Computed values

According to DFT-PBEsol, the (100) surface of Ge2Si [Imma] (film thickness: 7.9 Å, termination: H) has a CBM depth below vacuum of 3.4 eV.
At the r2SCAN+D3(BJ) level, Ga3Te2Se [Cm] shows a hole effective mass m_h* harmonically averaged over directions of 0.371 m0.
According to DFT (r2SCAN), the (11-20) surface of PbSbAsO6 [P312] (10.4 Å slab) has a calculated E_g of 2.9 eV.
According to HSE06@PBE, the (100) surface of ordered Si0.5Ge0.5C [P-4m2] (film thickness: 4.7 Å, termination: H) has a calculated E_g of 3.7 eV.
According to DFT (LDA), lead replacing indium in wurtzite InN (substituted fraction x = 1/18) (remark: doubtful: it includes the strain energy of another functional's geometry) has a ΔE_sub of 1.9 eV.
According to PET-OMAD-S (machine-learned potential), GeSi2C2Sn [Cm] has a Hill shear modulus of 71.99 GPa, a polycrystalline Young's modulus (Hill) of 182.3 GPa, a Poisson's ratio ν_H in the Hill approximation of 0.266, an empirically estimated Vickers hardness of 10.87 GPa, an aggregate compressional wave velocity V_P of 6.718 km/s and a speed of sound (shear waves, polycrystal) of 3.791 km/s.
At the LAK level, HfTiVN3 [P3m1] shows an average DOS within approximately ±0.4 eV of the Fermi level of 0.499 states/eV per atom.
At the PET-OMat-S (machine-learned potential) level, Sn3PtSe4S4 [C2/m] shows a Hill shear modulus of 23.16 GPa, a polycrystalline Young's modulus (Hill) of 57.18 GPa, a highest Γ-point phonon frequency of the simulation cell of 313.2 cm^-1, an energy relative to the composition-weighted average of Sn3PtS8 and Sn3PtSe8 in their R-3m forms of 7.097 meV/atom, a Poisson's ratio ν_H in the Hill approximation of 0.235 and an aggregate compressional wave velocity V_P of 3.510 km/s.